According to DFT (r2SCAN), an O atom (bonded to 1 Ga and 3 Zn; 3.92 Å from the defect) at an O vacancy holding one H (charge +1; as H on metal; the missing O was bonded to 2 Ga and 1 Zn; nearest metals Ga at 1.7 Å, Zn at 2.9 Å, Ga at 3.0 Å, Zn at 3.4 Å and Zn at 3.4 Å) in amorphous ternary oxide containing gallium and zinc in a mole ratio of 1 to 2 (remark: such values missed their lab check; a learned potential made the glass) has a quadrupole coupling C_Q of ¹⁷O of -2.70 MHz and a field-gradient asymmetry η of 0.72. At the transition-state theory on r2SCAN+rVV10 level, the reaction N-H* + Mo(NtBu)2(NMe2)2 → N-Mo(NtBu)2(NMe2)* + HNMe2 (Mo(NtBu)2(NMe2)2 = bis(tert-butylimido)bis(dimethylamido)molybdenum) on a-Si₃N₄ surface bearing 4.3 NH₂ groups and 4.3 NH groups per nm² (supercell area 2.33 nm², p_gas = 10 Pa) (remark: this method missed its lab check on sticking probabilities; its edge-sharing tetrahedra may be unusually reactive; one patch of a glass that a learned potential made; the slab has a lower form) shows a log10 of the net rate per site in s⁻¹, ignoring competing reactions (150 °C) of -0.4, a log10 of the net rate per site in s⁻¹, ignoring competing reactions (250 °C) of -1.3, a log10 of the net rate per site in s⁻¹, ignoring competing reactions (350 °C) of -1.9 and a log10 of the net rate per site in s⁻¹, ignoring competing reactions (450 °C) of -2.4. At the r2SCAN+rVV10//rev-vdW-DF2 level, CH₃CH(C)CH₃/NiAl(110) with mixed Al/Ni termination (remark: the same calculation in rev-vdW-DF2 missed its lab check) shows a formation energy (against CH4(g) and H2(g)) of 3.43 eV. At the RPBE//rev-vdW-DF2 level, the reaction CH2CHCH* + O* → CHCHCH* + OH* on Co(0001) (remark: not checked against measurements) shows a reaction energy (each species adsorbed separately) of 0.25 eV. According to DFT-PBEsol, Mo (bcc) sigma-5 (310)[001] symmetric tilt boundary containing Cu (one impurity atom per 0.78 nm²) (remark: the same calculation in r2SCAN missed its lab check) has a segregation energy from a substitutional site in bulk Mo (negative if bound) (most stable site) of -0.49 eV. According to DFT (LDA), wurtzite-structure GaN with 8.33% of its cation sites occupied by Sc ((0001) film, -2% biaxial strain, Ga₄₄Sc₄N₄₈ SQS cell, homogeneous polarization switching via the h-BN-like structure) has a spontaneous polarization (half the charge switched along c) of 141.7 μC/cm². At the rev-vdW-DF2 on r2SCAN+rVV10 geometries level, one NH3 molecule in OSG (SiCOH) with two methyl groups per three Si atoms (modeled as Si₂₇C₁₈O₄₅H₅₄) (remark: not checked against measurements; the glass is a bond-switching model) shows a solution energy at the lowest site (from the free gas, negative if bound, median over 5 cells) of -0.33 eV. At the DFT (r2SCAN) level, Taᵢ in cubic gallium monophosphide (remark: this charge state isn't settled) shows a Bader charge of the Ta atom (defect charge +4) of 1.50 e, a Bader charge of the Ta atom (defect charge +2) of 1.21 e, a Bader charge of the Ta atom (defect charge +1) of 1.07 e, a Bader charge of the Ta atom (defect charge 0) of 0.95 e and a Bader charge of the Ta atom (defect charge -1) of 0.82 e. According to optB88-vdW on rev-vdW-DF2 geometries, an ordered monolayer of the thiol C12H26S (R-SH → RS* + H*, R = dodecyl, H* on a surface anion) on unmodified WO₃(001) in the monoclinic phase (areal density 3.69 nm⁻², 2-molecule supercell) (remark: not checked against measurements; protons moved, so the layer isn't quite the equation's product) has a reaction energy per molecule (from the uncoated surface and the gas, negative if favourable) of -2.33 eV. According to r2SCAN+rVV10, a free-standing (-101) film of 4 cation layers cut from monoclinic (P21/c) ZrO2 (bare) (remark: not checked against measurements; the film left that phase as it relaxed, and what it became depends on the search) has an excess energy per surface area (mean of both faces, relative to the crystal) of 1.564 J/m², an energy relative to the bulk monoclinic (P21/c) phase of 863.2 meV per cation and a magnitude of the difference between its faces' vacuum levels of 0.00 eV. According to r2SCAN on HSE06 geometries, C on Si's site next to interstitial H in 4H-SiC in P63mc (4H polytype, charge 0, spin 1/2, on the hexagonal site of Si, about Cs symmetry, nucleus: C with 1 H at 1.09 Å and 3 Si at 1.85 Å, 2.74 Å from the atom with the most spin) has a net spin on the atom (in its Voronoi cell) of 0.051 electrons. At the ωB97M-V//ωB97X-D3(BJ) level, gaseous Sn(hmds)⁻ (anion of: (bis(trimethylsilyl)amido)tin) shows a ground-state spin multiplicity of 3. According to rev-vdW-DF2 on r2SCAN+rVV10 geometries, the reaction Si-CH3 + H2O → Si-OH + CH4 of one molecule with one Si-CH3 bond in amorphous SiC:H dielectric whose H atomic fraction is 42% (represented by Si₄₀C₄₄H₆₀) (local environment of one bond selected as typical: 1.88 Å long, 1 H and 3 C on the attacked Si, 3 H and 1 Si on the outgoing C, whose other bonds lie at 109°, 111° and 115° to it) (remark: the same calculation in r2SCAN+rVV10 missed its lab check on reaction energies; the glass is a bond-switching model) has a reaction energy (from the free gas and the empty glass, with the by-product removed to the gas, negative if favourable) of -1.22 eV. At the ωB97X-D3(BJ) level, the transition state of the gas-phase reaction Ru(C2H5)Cp(CO)2 + SiCl(OSiH3)3 → RuCpCl(CO)2 + Si(OSiH3)3(CH2CH3) (singlet path, step 2 of 2; second reactant: a molecular model of a chloride; surface modeled: silica) shows a Si-C distance (bond that the reaction forms) of 1.88 Å and a Si-C Mayer bond order (bond that the reaction forms) of 1.02. At the r2SCAN+rVV10//rev-vdW-DF2 level, the step in which adsorbed CH₂CHC(O)CHCHCHC and adsorbed O react to give adsorbed CH₂CHC(O)CHCCHC and adsorbed OH on Rh(111) (remark: not checked against measurements; the slab's lower magnetic state isn't used) shows a reaction energy (each species adsorbed separately) of 0.27 eV. At the DFT (r2SCAN) level, interstitial O solute at the symmetric tilt grain boundary of θ-CuAl₂ with boundary plane (112) and tilt axis [11̄0] (preferred interstitial site, areal solute density 1/0.83 nm⁻²) (remark: not checked against measurements) shows a segregation energy from an interstitial site in bulk CuAl2 (negative if bound) of -0.20 eV.